1. monoclinic Ni₁₂B₃P (space group Pm): PBEsol formation energy -0.34 eV atom⁻¹
2. ReOsGaAl2Si (space group C2): HSEsol formation energy -0.52 eV atom⁻¹